Formula; Space group; Method; Effective mass of electrons [m_0]
Sr4SbSe2Cl; I4/mmm; r²SCAN+rVV10; 0.39
triclinic C9H10Br2O; P-1, No. 2; r²SCAN+rVV10; 1.50
scheelite-type ZrSiO4; -; DFT-r2SCAN; 7.10
orthorhombic LaVSe3; Pnma, No. 62; DFT-r2SCAN; 1.30